Ca4GeP4 in P4_2/nmc, conduction-band electrons; r²SCAN with spin–orbit coupling (remark: The undoped crystal's own electrons and holes change the coefficient by 10 μV/K or more up to 10¹⁸ per cm³ at 600 K and up to 10¹⁹ at 900 K, and the second set's often at heavier doping and lower temperature too. Those values hang on the gap, and on giving electrons and holes the same relaxation time. r2SCAN usually makes a gap too narrow. HSE06 gives these bands a gap of 0.79 eV); Seebeck coefficient at 600 K (doping 1e+18 per cm³) -241 μV/K; Seebeck coefficient at 600 K (doping 1e+19 per cm³) -299 μV/K; Seebeck coefficient at 600 K (doping 1e+20 per cm³) -131 μV/K
AlTi4N3 in P6_3/mmc, conduction-band electrons; HSE06 with spin–orbit coupling; Seebeck coefficient at 600 K (doping 1e+18 per cm³) -15 μV/K; Seebeck coefficient at 600 K (doping 1e+19 per cm³) -16 μV/K; Seebeck coefficient at 600 K (doping 1e+20 per cm³) -18 μV/K; Seebeck coefficient at 600 K (doping 1e+21 per cm³) -47 μV/K
Ba2SrS3 in P-3m1, valence-band holes; HSE06 with spin–orbit coupling; Seebeck coefficient at 600 K (doping 1e+18 per cm³) 692 μV/K; Seebeck coefficient at 600 K (doping 1e+19 per cm³) 495 μV/K; Seebeck coefficient at 600 K (doping 1e+20 per cm³) 304 μV/K; Seebeck coefficient at 600 K (doping 1e+21 per cm³) 152 μV/K
Na4SnO3 in Cc, conduction-band electrons; r²SCAN with spin–orbit coupling; Seebeck coefficient at 600 K (doping 1e+18 per cm³) -647 μV/K; Seebeck coefficient at 600 K (doping 1e+19 per cm³) -449 μV/K; Seebeck coefficient at 600 K (doping 1e+20 per cm³) -252 μV/K; Seebeck coefficient at 600 K (doping 1e+21 per cm³) -83 μV/K